formula	symmetry	case	method	remark	binding energy of interstitial C to the vacancy (positive if they attract, without zero-point energy) [eV]	binding energy of interstitial C to the vacancy (positive if they attract, with zero-point energy from r2SCAN) [eV]
Mo	Im-3m	bound vacancy–carbon pair, C next to 5 Mo	r2SCAN+rVV10 on rescaled r2SCAN geometries	not checked against measurements	1.72	1.74